First-principles data

| Compound | Case | Theory | Remark | Result |
|---|---|---|---|---|
| polar o-Hf0.5Zr0.5O2 co-doped on the cation sublattice with Ca (6.25%) and Nb (12.5%) | cell and ions relaxed to zero stress, single Hf13Zr13Nb4Ca2O64 SQS cell, single-domain state, 1 along the long axis, 3 along P measured from the fluorite phase | r2SCAN+rVV10 | not checked against measurements | piezoelectric modulus d33 -2.8 pm/V; piezoelectric modulus d31 -3.6 pm/V; piezoelectric modulus d32 -2.7 pm/V; piezoelectric modulus d15 -2.2 pm/V; piezoelectric modulus d24 10.1 pm/V; effective piezoelectric coefficient d33,f of a clamped film along c -4.79 pm/V |
| wurtzite AlN with Mg on 8.33% of the cation sites and Zr on 8.33% of the cation sites | stress-free, one quasi-random Al40Mg4Zr4N48 cell, single domain | HSE06 | the same calculation in r2SCAN+rVV10 missed its lab check | piezoelectric modulus d33 9.2 pm/V; piezoelectric modulus d31 -3.5 pm/V; piezoelectric modulus d15 -3.0 pm/V; effective piezoelectric coefficient d33,f of a clamped film along c 6.45 pm/V |
| polar orthorhombic (Pca21) ZrO2 with Pb on 6.25% of the cation sites and compensating vacancies on 3.12% of the O sites | stress-free, one quasi-random Zr30Pb2O62 cell, single domain, axis 1 the long one and 3 along the polarization as counted from fluorite | r2SCAN | not checked against measurements | piezoelectric modulus d33 -1.2 pm/V; piezoelectric modulus d31 -4.1 pm/V; piezoelectric modulus d32 -4.3 pm/V; piezoelectric modulus d15 -4.1 pm/V; piezoelectric modulus d24 8.2 pm/V; effective piezoelectric coefficient d33,f of a clamped film along c -3.76 pm/V |
| Li/Hf co-substituted wurtzite AlN with cation-site fractions of 2.08% Li and 4.17% Hf | cell and ions relaxed to zero stress, one Al45Hf2LiN48 SQS cell, single ferroelectric domain | PBEsol | the same calculation in r2SCAN+rVV10 missed its lab check | piezoelectric modulus d33 8.1 pm/V; piezoelectric modulus d31 -3.2 pm/V; piezoelectric modulus d15 -3.2 pm/V; effective piezoelectric coefficient d33,f of a clamped film along c 5.79 pm/V |